Simulation summary

SnGeSc2Te5 (R3m, No. 160) by optB88-vdW -> electronic density of states near the Fermi level (within about 0.2 eV) 0.208 states/eV per atom
barium strontium titanium oxide (Ba2SrTi3O9) (Amm2, No. 38), -2.25% axial strain along [100] at fixed cross-section by DFT-PBE -> E(ε) − E(0) 6.115 meV/atom, uniaxial normal stress (compression negative) -6.658 GPa